DFT results

YCaSi2 (space group Pmmn, #59), rich: Si | r2SCAN | E_surf (lowest-energy face and termination, Si-rich limit): 0.56 J m-2 | electron work function of the most easily formed surface with its most stable termination in the silicon-rich limit: 2.01 eV